Crystal & Symmetry & Case & Theory & Result \\
\hline
AgCu2PSe4 & I-42m, tetragonal & (100) facet, film thickness 5.7 Å & N12-SX & ionization energy 5.7 eV \\
Y4SnTe4 & C2/m, monoclinic & - & PET-OMat-S (machine-learned potential) & G_Hill 23.15 GPa; VRH Young's modulus 56.94 GPa; Poisson's ratio from the Hill-averaged bulk and shear moduli 0.230 \\